Calculated properties

ordered Ge0.25Si0.75 (P-4m2), yttrium replacing silicon, ordered alloy, 2g site coordinated by 2 Si and 2 Ge, mean distance 2.38 Å | DFT (r2SCAN) (remark: may be far off, from a poor partition) | Bader charge of the Y atom (defect charge +1) 1.61 e | Bader charge of the Y atom (defect charge 0) 1.59 e | Bader charge of the Y atom (defect charge -1) 1.70 e
ZrSiO4 (I41/amd), Y on Si's site | DFT (r2SCAN) (remark: this charge state isn't settled) | Bader charge of the Y atom (defect charge +3) 2.15 e | Bader charge of the Y atom (defect charge +2) 2.17 e | Bader charge of the Y atom (defect charge -1) 2.18 e
zinc-blende CdS, yttrium replacing cadmium | DFT (r2SCAN) | Bader charge of the Y atom (defect charge +1) 2.01 e
ordered Hf0.5Zr0.5O2 (Cmmm), yttrium replacing hafnium | DFT (r2SCAN) | Bader charge of the Y atom (defect charge -1) 2.26 e
(010) surface of YF3, top Y atom (originally bonded to 8 F) carrying 2 C2H5 (the surface has 2 F fewer), surface area of 1.66 nm² per cell | r²SCAN+rVV10 | Bader charge of the Y atom 2.32 e | total Bader charge of the ligands -1.27 e | outward displacement of the Y atom 0.01 Å | length of the Y atom's shortest bond to the surface 2.24 Å | number of the Y atom's remaining bonds to the surface 6
rutile TiO2, yttrium replacing titanium | DFT (r2SCAN) | Bader charge of the Y atom (defect charge +1) 2.27 e | Bader charge of the Y atom (defect charge -1) 2.24 e
macedonite (TiPbO3), yttrium replacing titanium | DFT (r2SCAN) (remark: this charge state isn't settled) | Bader charge of the Y atom (defect charge +1) 2.22 e | Bader charge of the Y atom (defect charge -1) 2.18 e